According to DFT (LDA), Mg3PbSe4 in I-42m has a mean electronic relative permittivity of 5.849, a long-wavelength refractive index (mean over directions) of 2.418 and a birefringence (extraordinary less ordinary index) of -0.072. According to SOGGA, Li2TlGaS4 in I-4 has a mean electronic relative permittivity of 5.812, a long-wavelength refractive index (mean over directions) of 2.411 and a birefringence (extraordinary less ordinary index) of 0.107. At the HLE16 level, KSrHgAs in F-43m shows a mean electronic relative permittivity of 12.05, a long-wavelength refractive index (mean over directions) of 3.471 and a birefringence (extraordinary less ordinary index) of 0.000. According to AK13, ZnGaPO in Pca21 has a mean electronic relative permittivity of 6.259 and a long-wavelength refractive index (mean over directions) of 2.502. According to DFT-PBEsol, Sr4SbTe2Cl in I4/mmm (remark: doubtful) has a mean electronic relative permittivity of 6.669 and a long-wavelength refractive index (mean over directions) of 2.583. According to DFT-PBEsol, ordered Cs2SiAs1.5P0.5 in Cm has a mean electronic relative permittivity of 6.264 and a long-wavelength refractive index (mean over directions) of 2.503. At the DFT-PBEsol level, ordered Mg0.5Cd0.25Zn0.25Te0.75Se0.25 in Pmm2 (remark: doubtful) shows a mean electronic relative permittivity of 6.979 and a long-wavelength refractive index (mean over directions) of 2.642. At the DFT-PBEsol level, BaAlBSnO6 in R3 shows a mean electronic relative permittivity of 3.392, a long-wavelength refractive index (mean over directions) of 1.842 and a birefringence (extraordinary less ordinary index) of -0.122. At the DFT-r2SCAN level, SrPbCl4 in P4/mmm shows a mean electronic relative permittivity of 3.484, a long-wavelength refractive index (mean over directions) of 1.867 and a birefringence (extraordinary less ordinary index) of -0.032. According to DFT-PBEsol, KVCl6 in R-3 (on the lattice of RbVCl6) (remark: doubtful) has a mean electronic relative permittivity of 5.725 and a long-wavelength refractive index (mean over directions) of 2.393. At the r2SCAN+D4 level, SiO2 in Ibam (-1.2% uniaxial strain along [100]) shows a mean electronic relative permittivity of 2.362 and a long-wavelength refractive index (mean over directions) of 1.537. When unstrained SiO2 (amorphous) is measured, the electronic permittivity is 2.15 (high-frequency dielectric constant). When unstrained SiO2 (quartz, P3121) is measured, the refractive index is 1.54 (rounded). At the AM05 level, RbNaCdSnCl6 in R3 shows a mean electronic relative permittivity of 3.645, a long-wavelength refractive index (mean over directions) of 1.909 and a birefringence (extraordinary less ordinary index) of -0.044. According to SOGGA11, Rb2HgSe2 in I4/mmm (on the lattice of K2HgSe2) has a mean electronic relative permittivity of 3.336 and a long-wavelength refractive index (mean over directions) of 1.826. At the DFT-PBEsol level, ordered Cs0.25K0.5Li0.25Cl in Cmmm shows a mean electronic relative permittivity of 2.614 and a long-wavelength refractive index (mean over directions) of 1.617. According to DFT-r2SCAN, AuGaSeS in C2 has a mean electronic relative permittivity of 6.576 and a long-wavelength refractive index (mean over directions) of 2.564. At the DFT (LDA) level, tetragonal PbTiO3 in P4mm shows a mean electronic relative permittivity of 6.565, a long-wavelength refractive index (mean over directions) of 2.562 and a birefringence (extraordinary less ordinary index) of -0.087. Experiment gives it an electronic permittivity of 6.25 and a refractive index of 2.75 (tetragonal, at 589 nm). At the DFT-PBEsol level, SrCu2Te2 in P-3m1 (remark: doubtful) shows a mean electronic relative permittivity of 11.50 and a long-wavelength refractive index (mean over directions) of 3.392. According to DFT-PBEsol, NaCN in Pnma has a mean electronic relative permittivity of 1.696 and a long-wavelength refractive index (mean over directions) of 1.302. Experiment gives NaCN (B1, Fm-3m) a refractive index of 1.452 (at 589 nm). According to DFT-PBEsol, Na3In3Se2S4 in C2/m has a mean electronic relative permittivity of 6.580 and a long-wavelength refractive index (mean over directions) of 2.565. According to DFT-r2SCAN, ZnSe in P42/mnm has a mean electronic relative permittivity of 6.028, a long-wavelength refractive index (mean over directions) of 2.455 and a birefringence (extraordinary less ordinary index) of 0.008. As measured, ZnSe (F-43m) has a refractive index of 2.62 (average index). As measured, ZnSe (cubic, F-43m) has an electronic permittivity of 5.9. At the DFT-PBEsol level, ZnSF in C2 shows a mean electronic relative permittivity of 3.408 and a long-wavelength refractive index (mean over directions) of 1.846. According to r2SCAN+D3(BJ)-ATM, Na2AgPO4 in I-42m has a mean electronic relative permittivity of 2.750, a long-wavelength refractive index (mean over directions) of 1.658 and a birefringence (extraordinary less ordinary index) of -0.114. At the DFT-r2SCAN level, Cd2MgCaSe4 in P2/m (remark: doubtful) shows a mean electronic relative permittivity of 7.094 and a long-wavelength refractive index (mean over directions) of 2.663. At the DFT (LDA) level, LaLuO3 in P-6m2 shows a mean electronic relative permittivity of 3.746, a long-wavelength refractive index (mean over directions) of 1.935 and a birefringence (extraordinary less ordinary index) of 0.281. At the DFT-PBEsol level, CaCdZn2Te4 in R3m (remark: doubtful) shows a mean electronic relative permittivity of 7.868 and a long-wavelength refractive index (mean over directions) of 2.805. At the DFT-PBEsol level, K4Ca4BiAs3 in I4mm shows a mean electronic relative permittivity of 6.248 and a long-wavelength refractive index (mean over directions) of 2.500. According to DFT-PBEsol, MgSbS2I in C2/m has a mean electronic relative permittivity of 8.726 and a long-wavelength refractive index (mean over directions) of 2.954. According to DFT-r2SCAN, BaTlSb in Cmc2_1 has a mean electronic relative permittivity of 12.26 and a long-wavelength refractive index (mean over directions) of 3.502. According to DFT-r2SCAN, ordered Zn0.5Cd0.5At2 in I-4 (1 + 1 superlattice) has a mean electronic relative permittivity of 4.762, a long-wavelength refractive index (mean over directions) of 2.182 and a birefringence (extraordinary less ordinary index) of 0.045. At the DFT-PBEsol level, Cs2KRbAgAuP2 in P1 (remark: doubtful) shows a mean electronic relative permittivity of 7.170 and a long-wavelength refractive index (mean over directions) of 2.678. At the r2SCAN+D4 level, Li2RbPSeS3 in Cm shows a mean electronic relative permittivity of 3.985 and a long-wavelength refractive index (mean over directions) of 1.996. According to DFT-PBEsol, RbCuCl2 in C2/m has a mean electronic relative permittivity of 2.235 and a long-wavelength refractive index (mean over directions) of 1.495.